When intact adsorbed HNMe2 on bare m-HfO2(001) surface (surface concentration Γ = 0.95 nm⁻²) is calculated with r2SCAN on r2SCAN+rVV10 geometries (remark: the surface is metastable, as it has a lower form), the change in vacuum level on adsorption (after minus before) is -0.99 eV.

We ran r2SCAN meta-GGA on hydrogen interstitial (H_i) in amorphous In-Sn oxide with In:Sn = 1:1 (Fermi energy at E_C, chemical potential set by ½H2) (remark: a learned potential made the glass; not checked against measurements) and found that its site-to-site variation (standard deviation) of ΔH_f for the defect with charge +1 is 0.21 eV and its site-to-site standard deviation of the defect formation energy (q = -1, hydride only for q = -1) is 0.33 eV.